Computed values

| Formula | Space group | Case | measured | Theory | Remark | Result |
|---|---|---|---|---|---|---|
| MgNiO2 | P4/mmm, tetragonal | temperature: 300 | - | Boltzmann equation in r2SCAN+U | without scattering by spins | minimum over directions of the lattice thermal conductivity κl at 300 K from Boltzmann transport using r2SCAN with a Hubbard U correction 42.74 W/mK |
| YCoC2 | Amm2 | - | - | r²SCAN | - | mass per unit volume 5.98 g cm⁻³; energy relative to competing phases 5 meV/atom; cohesive energy 6.40 eV atom⁻¹; total DOS at the Fermi energy 0.35 per eV per atom |
| ZrTiRu4Sn2 | P4/mmm, tetragonal | - | - | r2SCAN+rVV10 | - | G 123 GPa; Young's modulus 311 GPa |
| Mg14Ti7O12N9 | P-3m1, trigonal | - | - | r2SCAN, for the best-conducting or the mean polarisation | - | lowest plasmon energy ħω_p (highest-conductivity or averaged polarization) 1.63 eV |
| MgSb2Se2S2 | R-3m | - | - | r2SCAN+rVV10 | - | formation enthalpy -0.65 eV atom⁻¹ |
| In2BiTe | R-3m | - | - | r²SCAN | - | G 19 GPa; Young's modulus 51 GPa |
| Al32O47 | C2, monoclinic | - | - | r²SCAN | - | K0 249 GPa |
| Mg2Mo3O8 | R3m, rhombohedral | - | - | HSE | - | calculated smallest direct band-gap energy Eg,dir 2.53 eV; calculated electronic band gap Eg with SOC included 2.53 eV |
| beta1-NiZn | - | - | - | r2SCAN-L | - | mass per unit volume 8.74 g cm⁻³; total DOS at the Fermi energy 0.29 per eV per atom |
| Sc4Zr2Si3B3Se3 | P-62m, hexagonal | - | - | r²SCAN | - | formation enthalpy -1.16 eV atom⁻¹ |
| TlSe-type thallium indium telluride | - | - | - | r2SCAN+rVV10 | - | mass per unit volume 7.27 g cm⁻³; energy relative to competing phases -78 meV/atom; cohesive energy 2.98 eV atom⁻¹ |
| TiGe3O8 | Cmmm, orthorhombic | - | - | r²SCAN | - | volume per atom 9.6 Å³ per atom |
| Pb2Bi2Ti4O13 | Imm2, orthorhombic | - | - | r2SCANh, of the electrons alone, at long wavelengths | - | birefringence 0.133; index of refraction 2.562 |
| MnP-type platinum monogermanide | Pnma, orthorhombic | - | - | r²SCAN | - | mass per unit volume 13.54 g cm⁻³; energy relative to competing phases -32 meV/atom; cohesive energy 5.25 eV atom⁻¹; total DOS at the Fermi energy 0.24 per eV per atom |
| La2In2BiSb3 | Pm, monoclinic | spin-orbit: if heavy | - | the Boltzmann equation for a metal (on r2SCAN's electron-phonon coupling, with PBEsol's spin-orbit correction) | - | phonon-limited electrical resistivity at 300 K (r2SCAN, including any spin-orbit correction) 46.74 μΩ-cm; phonon-limited resistivity along the most conductive direction at 300 K 31.74 μΩ-cm; resistivity anisotropy ρ_max/ρ_min 10.31; electron MFP at 300 K (r²SCAN, incl. SOC correction if any) 7.3 nm; Drude relaxation time at 300 K (r2SCAN, with any spin-orbit correction) 9.3 fs; electrical resistivity of a square nanowire 8 nm wide at 300 K (r2SCAN, with any SOC correction) 57.3 μΩ-cm |
| HfMnB4(021) | Cmmm, orthorhombic | - | - | r²SCAN | - | γ_surf 2.71 J/m² |
| MnGeO4(110) | P2/c, monoclinic | - | - | r²SCAN | - | γ_surf 1.22 J/m² |
| Ni2Zr3S6 | R3c, rhombohedral | - | - | r2SCAN+rVV10 | - | volume per atom 18.2 Å³ per atom |
| γ-dimagnesium silicate | - | temperature: 300 | Mg2SiO4 (forsterite, Pnma): thermal conductivity = 3 W/(m K) (ceramic, 298 K) | Boltzmann equation in r2SCAN | - | avg. lattice thermal conductivity (LTC) at 300 K with the r2SCAN meta-GGA 33.3 W/mK; smallest principal value of the lattice thermal conductivity tensor at 300 K from the Boltzmann transport equation with r²SCAN 33.34 W/mK; r2SCAN Boltzmann-transport lattice thermal conductivity anisotropy (highest/lowest direction) at 300 K 1.00; mean relative phonon linewidth at 300 K (BTE, r2SCAN) 0.79 %; fractional contribution of intermode tunnelling to κph at T = 300 K from the phonon Boltzmann equation in r2SCAN 1.95 % |
| LiZrNiIn | F-43m, cubic | temperature: 300 | - | Boltzmann equation in PET-MAD, on a structure that the potential relaxed and DFT didn't | - | isotropic average of the lattice thermal conductivity κl at 300 K from MLP-based BTE calculations 7.17 W/mK; highest principal lattice thermal conductivity at 300 K from the Peierls–Boltzmann equation with a machine-learned force field 7.17 W/mK; smallest principal value of the MLIP-based BTE lattice thermal conductivity tensor at 300 K 7.17 W/mK; ratio of κL along the most conductive direction to that along the least conductive at 300 K (Boltzmann transport, ML interatomic potential) 1.00; average isotopically pure lattice thermal conductivity at 300 K (BTE, machine-learning potential) 7.56 W/mK; mean ratio of phonon linewidth to phonon frequency at 300 K from the Boltzmann equation with MLIP force constants 0.85 % |
| ZnIn2GeN4 | I-42m, tetragonal | - | - | r²SCAN | - | static εr 12.4 |
| AgScTe2 | P6_3mc, hexagonal | temperature: 900, bands: hse06, carriers: holes, doping: 19 | - | AMSET without the carriers' screening of phonons (r2SCAN's bands fitted to HSE06's, with spin-orbit coupling) | - | μh (AMSET, 900 K) 40 cm² V⁻¹ s⁻¹; hole mobility μh at 900 K along the second-highest-mobility axis (AMSET) 51 cm² V⁻¹ s⁻¹; polar optical phonon (POP) fraction of intrinsic hole scattering at 900 K 97 %; intrinsic hole–polar-phonon scattering rate at 900 K 121.7 per ps; AMSET-calculated mobility at 900 K for a hole concentration of 10¹⁹ cm⁻³ 35 cm² V⁻¹ s⁻¹; hole conductivity σp from AMSET (10¹⁹ holes/cm³, 900 K) 56 S/cm |
| Nb4MoGaAl2 | I4/mcm | - | - | r²SCAN | - | net spin moment 0.00 Bohr magnetons per atom |
| Mg4W2O9 | C2/c, monoclinic | - | - | r2SCAN+U | - | formation enthalpy -2.62 eV atom⁻¹ |
| CaSm2Se4 | I-42d, tetragonal | - | - | HSEsol | - | ion-clamped dielectric constant 8.01; lowest Γ-point optical vibrational wavenumber 71 cm⁻¹; highest optical phonon frequency for q → 0 including the nonanalytic term 236 cm⁻¹ |
| YAg3OBr3Cl | P4/nmm, tetragonal | - | - | r²SCAN | - | calculated smallest direct band-gap energy Eg,dir 3.00 eV |
| Pt3Ga2 | R-3 | (0001) surface | - | GGA-PBEsol | - | γ_surf 1.07 J/m² |
| Na3YSi6O15 | C2/m | - | - | r²SCAN | - | calculated Eg 5.39 eV |
| NaCaI3 | Fddd, orthorhombic | - | - | r²SCAN | - | net spin moment 0.00 Bohr magnetons per atom |
| zinc-blende boron antimonide | - | - | - | an independent-particle absorption spectrum (r2SCAN, shifted to HSE06's gap) | - | static birefringence Δn (IPA) 0.000; spread of the absorption onset energy E_onset between polarisations 0.00 eV; long-wavelength refractive index (IPA) 3.09; electronic contribution to the relative permittivity at the independent-particle level 9.54; calculated optical absorption edge minus bandgap 2.57 eV |
| Cu2SiS3 | Imm2 | - | - | r²SCAN | - | volume per atom 17.4 Å³ per atom |
| Mg3GaN | Pm-3m, cubic | - | - | r2SCAN, harmonic | - | lowest zone-centre optical mode frequency calculated with r2SCAN (negative if imaginary) 162 cm⁻¹; highest q = 0 phonon frequency from the analytic part of the r2SCAN dynamical matrix 506 cm⁻¹; minimum r2SCAN phonon frequency at cell-doubling zone-boundary points (negative if imaginary) 99 cm⁻¹; frequency of the leading phonon instability in r²SCAN (negative, 0 if no mode is unstable) 0 cm⁻¹; r²SCAN maximum phonon frequency ω_max 514 cm⁻¹; avg. phonon freq. (DFT, r2SCAN) 258 cm⁻¹ |